Hf0.5Zr0.5O2 (Pca2₁) ((001) film, ε_xx = ε_yy = +1%, single SQS cell (Hf16Zr16O64), lowest unconstrained switching pathway found, 32 f.u. switched) was studied in r²SCAN+rVV10 (remark: not checked against measurements; the path passes a structure below both polar states; the saddle is unconfirmed), where its switching barrier equals 32.4 meV per formula unit.
Within DFT-PBEsol, wurtzite AlN with La on 4.17% of the cation sites (stress-free, one quasi-random Al46La2N48 cell, lowest unconstrained path found for polarization reversal in 48 formula units) (remark: not checked against measurements) is found to have a switching barrier of 79.4 meV per formula unit.
wurtzite AlN with Zn on 8.33% of the cation sites and Si on 8.33% of the cation sites ((0001) film at +1% biaxial strain, one quasi-random Al40Zn4Si4N48 cell, uniform polarization reversal through the layered hexagonal structure) was studied in DFT (LDA) (remark: not checked against measurements), where its switching barrier equals 351.1 meV per formula unit, its energy of the reversed state relative to the start, with the dopants left in place equals 0.6 meV per formula unit and its spontaneous polarization (half the charge switched along c) equals 132.8 μC/cm².
wurtzite Al0.75Sc0.25N alloyed with Y at 16.7% of the cation sites (uniform switching path through layered-hexagonal, (0001) film, ε_biax = -1%, one quasirandom Al28Sc12Y8N48 cell) was studied in DFT-PBEsol (remark: not checked against measurements), where its switching barrier equals 246.5 meV per formula unit and its energy of the reversed state relative to the start, with the dopants left in place equals -2.4 meV per formula unit.